Computed values

| Compound | Space group | System | Method | Remark | Substitution energy [eV] |
|---|---|---|---|---|---|
| tetragonal CuHg2GaSe4 | I-4, no. 82 | Zn incorporated on the Ga sublattice, 1 in 5 | PBEsol | - | 0.4 |
| orthorhombic BaGe2 | Pnma, no. 62 | Si incorporated on the Ge sublattice (site 1 of 3), 1 in 32 | PBEsol | - | 0.3 |
| tetragonal Zr2Cu2Zn | P4/mbm, no. 127 | In incorporated on the Zn sublattice, 1 in 6 | r2SCAN | - | -0.7 |
| beta′-Mg9Si5 | - | Ge incorporated on the Si sublattice (site 2 of 3), 1 in 10 | PET-MAD-S 1.6 (machine-learned potential) | - | -0.4 |
| triclinic MgMo3S4 | P-1, no. 2 | Se incorporated on the S sublattice (site 3 of 4), 1 in 16 | PBEsol | - | 0.4 |
| triclinic Hg5ZnSeTe5 | P1, no. 1 | As incorporated on the Te sublattice (site 4 of 5), 1 in 15 | r²SCAN+SOC | doubtful: it includes the strain energy of another functional's geometry | 0.8 |
| cubic BaIr2 | P4332, no. 212 | Cu incorporated on the Ir sublattice, 1 in 16 | MACE-MPA-0 (machine-learned potential) | - | 0.6 |
| tetragonal Ca3LaPd4 | P4/mmm, no. 123 | Y incorporated on the Ca sublattice (next to 6 Ca and 8 Pd), 1 in 12 | PBEsol | - | -0.7 |
| tetragonal Sr2Pt4Ga3Sn | P-4m2, no. 115 | Ge incorporated on the Sn sublattice, 1 in 4 | MACE-MPA-0 (machine-learned potential) | - | -0.1 |
| tetragonal ordered In0.4Ga0.4Al0.2Sb | I-4m2, no. 119 | Si incorporated on the Ga sublattice, 1 in 6 | PBEsol | doubtful | 1.2 |
| HfTiGe | P31m | Mo substituting for Hf, 1 in 9 | PBEsol | - | 1.1 |
| CaIrNiP2 | I-4m2 | C substituting for P, 1 in 10 | r²SCAN+rVV10+SOC | doubtful: it includes the strain energy of another functional's geometry | 2.3 |
| rhombohedral ordered In0.5Al0.5Sb | R3m, no. 160 | Ge incorporated on the In sublattice, under -1% of biaxial strain in the (0001) plane ({111} on the underlying cubic axes), 1 in 7 | r²SCAN+rVV10 | doubtful: it includes the strain energy of another functional's geometry | 1.0 |
| Cu2GeS2Te | Imm2 | N substituting for S, 1 in 10 | HSE06 | doubtful: it includes the strain energy of another functional's geometry | 2.9 |
| 2H-CrS2 | - | Al incorporated on the Cr sublattice, 1 in 8 | MACE-MPA-0 (machine-learned potential) | doubtful: it includes the strain energy of another functional's geometry | 0.9 |
| cubic Sc6Si2C | Fm-3m, no. 225 | W incorporated on the Sc sublattice, 1 in 24 | PET-OMAD-S (machine-learned potential) | - | 1.4 |